Q: What does DFT (PBE) give for the (100) face of rutile vanadium dioxide (space group P4_2/mnm) (thickness t = 6.8 Å)?
A: The work function is 5.6 eV.
In experiments on VO2 (P21/c), the work function is 4.81 eV.

Task: estimate the DFT-LDA result for the (11-20) surface of PtCoO2 (space group R-3m) (8.4 Å film).
Answer: work function 4.7 eV

Task: estimate the DFT (PBEsol) result for the (001) face of Co3Se4 (tricobalt tetraselenide) (space group C2/m) (thickness t = 15.8 Å).
Answer: work function 5.1 eV

Task: estimate the DFT-LDA result for the (110) face of TaNbC2 (space group P4/mmm) (thickness t = 6.6 Å).
Answer: work function 3.8 eV

Task: estimate the r2SCAN meta-GGA result for the (101) face of φ-AgIn2 (space group I4/mcm) (thickness t = 4.4 Å).
Answer: work function 4.1 eV

Q: What does DFT (PBEsol) give for a thin (010)-oriented layer of TiSi (titanium monosilicide) (thickness of about 8 Å, with substitution of the outermost Ti by Zr)?
A: The work function is 3.4 eV.

Task: estimate the r2SCAN meta-GGA result for an atomically thin sheet of ZrTiP2Cl2 (space group Pmm2) (2-layer) (remark: doubtful).
Answer: work function 5.7 eV

Q: What does DFT (PBE) give for a thin (110)-oriented layer of Mo (molybdenum) (thickness of about 9 Å, with substitution of the outermost Mo by Ti)?
A: The work function is 4.6 eV.

Task: estimate the DFT-LDA result for the (11-20) face of HfTaN2 (space group P-6m2) (thickness t = 6.0 Å).
Answer: work function 4.3 eV

Q: What does revPBE give for the (001) face of Nb (niobium metal) (space group Im-3m) (thickness t = 11.6 Å)?
A: The work function is 3.4 eV.
In experiments on it, the work function is 4.02 eV (bcc, single crystal, (001) face).

Task: estimate the revPBE result for a thin (100)-oriented layer of Pt3Au2Cu (thickness: approx. 9 Å, indexing: ordered cell, substitution: Ni for outermost Au).
Answer: work function 4.4 eV

Q: What does DFT (PBE) give for the (11-20) face of GeSiC (space group P3m1) (thickness t = 8.3 Å)?
A: The work function is 4.3 eV.